We ran r2SCAN+U on TiLi₂F₄ (Fd-3m, no. 227) and found that its computed energy gap is 1.48 eV.

We ran DFT-PBE on Hg₃Na₅ (Cmmm, no. 65) and found that its computed energy gap is 0.00 eV.

We ran DFT-HSE06 on Ni₃BiO₆ (Cmcm, no. 63) and found that its computed energy gap is 1.03 eV.

We ran DFT-r2SCAN on Cr₂RbH₆F (Cmc2₁, no. 36) and found that its computed energy gap is 2.23 eV.

We ran DFT-r2SCAN on Ru₂CuLiO₆ (Immm, no. 71) and found that its computed energy gap is 0.00 eV.

We ran DFT-HSE06 on Ag₄AsO₄Cl (I-4, no. 82) and found that its computed energy gap is 1.78 eV.

When Ir₂CsGeSb (I4mm, no. 107) is calculated with DFT-r2SCAN, the computed energy gap is 0.00 eV.

When Ti4Nb9 (I4/m) is calculated with DFT-PBEsol, the computed energy gap is 0.00 eV.

When Ca₂BN₂ (C2/m, no. 12) is calculated with DFT-HSE06, the computed energy gap is 0.73 eV.

We ran DFT-r2SCAN on U₂BC (P2₁/m, no. 11) (ISPIN = 1) and found that its computed energy gap is 0.00 eV.

We ran DFT-HSE06 on NbLu₂LiO₆ (Pnnm, no. 58) and found that its computed energy gap is 4.98 eV.

When Sc3Co (Cmcm) is calculated with DFT-PBE, the computed energy gap is 0.00 eV.

When Pb₃OF₄ (C2, no. 5) is calculated with DFT-PBE, the computed energy gap is 3.07 eV.

We ran DD-RSH-CAM with spin-orbit coupling on BaNa₂Se₂ (P-3m1, no. 164) and found that its computed energy gap is 4.30 eV.

We ran BEEF-vdW on Fe₂Se₃ (Cc, no. 9) and found that its computed energy gap is 0.31 eV.

When U₅C₂PS₂ (R3m, no. 160) is calculated with DFT-r2SCAN, the computed energy gap is 0.00 eV.